DFT results

Q: What does PBEsol give for neutral Fe on the Cr site in CrFe2GaC [#123] (30 atoms/cell)?
A: The density of states within about 0.4 eV of the Fermi level is 0.889 states/eV per atom, the spin polarisation near the Fermi level is -18.17 %, the net spin moment of the cell is 17.2 μB and the largest spin moment on one atom is 1.268 μB.

Q: What does PBEsol give for a neutral Hf vacancy (13-fold site) in Hf6PdIn2 [P-62m] (27-atom cell)?
A: The density of states within about 0.4 eV of the Fermi level is 0.877 states/eV per atom.

Task: estimate the r²SCAN+rVV10 result for a neutral S-site vacancy (site 3 of 4) in NbSnPt2S8 [#12] (24 atoms/cell).
Answer: density of states within about 0.4 eV of the Fermi level 0.307 states/eV per atom

Q: What does PBEsol give for neutral Ar at an interstitial site in Ba4LaSn3O12 [#229] (40 atoms/cell)?
A: The density of states within about 0.4 eV of the Fermi level is 0.536 states/eV per atom.